Calculated properties

1. triclinic KNa2MnCl6 (P1): r2SCAN+U+rVV10 mean combined spin moment of each Mn atom and the polarization it induces 4 μ_B
2. tetragonal YSc2Al (P4/mmm): r2SCAN mean combined spin moment of each Sc atom and the polarization it induces 0.74 μ_B
3. monoclinic Ag3MnBr2F6 (C2/m): r2SCAN mean combined spin moment of each Mn atom and the polarization it induces 2.23 μ_B
4. monoclinic CoC4O4·4H2O (C2/c): r2SCAN+U+rVV10 mean combined spin moment of each Co atom and the polarization it induces 3 μ_B
5. cubic VCr3 (Fm-3m): r2SCAN (remark: may be wrong, to judge by measurements) mean combined spin moment of each V atom and the polarization it induces 1.68 μ_B
6. C24H24Cl6Cu2N4O8 (P-1): r2SCAN+rVV10 mean combined spin moment of each Cu atom and the polarization it induces 1 μ_B
7. orthorhombic C6H8MnN2O4S (Cmcm): r2SCAN+rVV10 mean combined spin moment of each Mn atom and the polarization it induces 5 μ_B
8. tetragonal Zr2MnGa (P4/mmm): r2SCAN mean combined spin moment of each Mn atom and the polarization it induces 2.72 μ_B